First-principles data

1. Mn2Ti3O8 (space group #12): SOGGA (remark: not the ground state) reciprocal of the direction-averaged inverse hole effective mass 2.416 m₀, largest single-site spin moment (m_max) 4.399 Bohr magnetons
2. In2Al8N8SbAs (space group #81): mBEEF (remark: doubtful) reciprocal of the direction-averaged inverse hole effective mass 2.165 m₀
3. MgLi2SiSe4 (space group I-42m): PBEsol reciprocal of the direction-averaged inverse hole effective mass 1.204 m₀, GH 14.47 GPa, Hill Young's modulus EH 38.50 GPa, C11 55.35 GPa, C12 37.35 GPa, C13 29.29 GPa
4. LaTaN2O (space group #57): TM reciprocal of the direction-averaged inverse hole effective mass 2.777 m₀